single Ta vacancy in amorphous Ru37Ta37N26, averaged over sites | DFT-r2SCAN (remark: not checked against measurements; a learned potential made the glass; only 2 sites gave a value; sites were chosen for an easy hop of the host's atom) | Em (adjacent Ta atom into the vacancy): 1.50 eV